Computed values

monoclinic ordered In0.5Ga0.5Sb (Cm, monoclinic), Te replacing Sb (next to 1 Ga and 3 In), +2% (11-20) biaxial strain ({110} of the parent cubic lattice), 1 out of 18 replaced | DFT-PBEsol | ΔE_sub: -0.06 eV
WO3 (Pmmn), Ta substituting for W, under -1% of biaxial strain in the (100) plane, 1 in 8 | DFT-PBEsol (remark: doubtful: the moment doesn't fit the electron count, so bands are partly filled on this k-mesh) | net spin magnetisation per cell: 0.778 μB | highest spin moment of any atom: 0.063 μB